{"formula": "zinc-blende ZnSe", "case": "antimony atom occupying a zinc lattice site, charge +1, no free-carrier scattering, 1e20 defects/cm³", "xc": "PBEsol (partly with r2SCAN force constants) + T-matrix and Boltzmann transport", "remark": "the same calculation in r2SCAN missed its lab check on dopants that give free carriers; the defect's scattering is probably a little low; from a small supercell, whose images affect the defect strongly", "phonon heat conductivity at a temperature of 200 K [W/m·K]": 13.1, "phonon heat conductivity at a temperature of 400 K [W/m·K]": 7.36, "phonon heat conductivity at a temperature of 600 K [W/m·K]": 5.04}
{"formula": "zinc-blende GaAs", "sg": "F-43m", "case": "interstitial Ti, charge +1, 3 unpaired electrons, no free-carrier scattering, 1e20 defects/cm³", "xc": "HSE06 (partly with r2SCAN force constants) + T-matrix and Boltzmann transport", "remark": "the same calculation in r2SCAN missed its lab check on dopants that give free carriers; the defect's scattering is probably a little low; leaves out scattering by the defect's spin or reorientation", "phonon heat conductivity at a temperature of 200 K [W/m·K]": 44.2, "phonon heat conductivity at a temperature of 400 K [W/m·K]": 23.9, "phonon heat conductivity at a temperature of 600 K [W/m·K]": 16.4}
{"formula": "4H-silicon carbide", "case": "nickel interstitial defect, 4H polytype, charge +1, 1 unpaired electron, no free-carrier scattering, 1e20 defects/cm³, averaged over directions", "xc": "HSE06 (partly with r2SCAN force constants) + T-matrix and Boltzmann transport", "remark": "the same calculation in r2SCAN missed its lab check on dopants that give free carriers; the defect's scattering is probably a little low; leaves out scattering by the defect's spin or reorientation; rough, as its electronic state depends on the k-points", "phonon heat conductivity at a temperature of 200 K [W/m·K]": 281, "phonon heat conductivity at a temperature of 400 K [W/m·K]": 130, "phonon heat conductivity at a temperature of 600 K [W/m·K]": 91.0}